First-principles data

| Formula | Symmetry | Case | Functional | Remark | Net f spin on the atom (in its PAW sphere) [electrons] |
|---|---|---|---|---|---|
| monoclinic hafnium zirconate (HfZrO₄) | Pc | carbon at the oxygen position paired with the oxygen vacancy, polar orthorhombic phase, Hf and Zr in alternate (001) planes, charge +1, spin 1/2, on the O site with 2 Hf and 2 Zr at a mean 2.19 Å and the O site with 2 Hf and 2 Zr at a mean 2.19 Å, about C1 symmetry, nucleus: Zr with 6 O at 2.06 to 2.37 Å and 1 C at 2.45 Å, 2.45 Å from the atom with the most spin | hybrid DFT (HSE06) | this charge is never the stable one | 0.001 |